Calculated properties

1. thermal ALD of CoSi on Co/Si-terminated CoSi(100) from Co(CO)3(NO), then SiH2Cl2, doses: 10 Pa for 2 s then 100 Pa for 10 s, with 5 s purges: a mean-field microkinetic model on r2SCAN+rVV10//rev-vdW-DF2 (worse than guessing on published processes) (remark: this model missed its lab check; growth from the precursor alone may be false; the model has no sink for the precursor's carbon, so any that stays limits growth; some by-products' volatility is assumed; saturation is unsure, as dense layers rebuild the surface; the slab's lower magnetic state isn't used; no growth of CoSi, with solid Si3N4 favoured; that may be false, as this functional puts deposition too far uphill; the precursor alone deposits more if its residues can form a compound; not yet steady) net Co growth per cycle at 200 °C 0.071 atoms/nm², net Si growth per cycle at 200 °C 0.14 atoms/nm²
2. thermal ALD of CoSi2 on Si-terminated CoSi2(111) from CoCl2, then SiH4, doses: 10 Pa for 2 s then 100 Pa for 10 s, with 5 s purges: a mean-field microkinetic model on RPBE//rev-vdW-DF2 (worse than guessing on published processes) (remark: this model missed its lab check; growth from the precursor alone may be false; some by-products' volatility is assumed; saturation is unsure, as dense layers rebuild the surface; self-limited growth; the amount may depend on the film's assumed reach) net Co growth per cycle at 300 °C 29 atoms/nm², net Si growth per cycle at 300 °C 57 atoms/nm², net Co growth per cycle at 400 °C 28 atoms/nm², net Si growth per cycle at 400 °C 56 atoms/nm²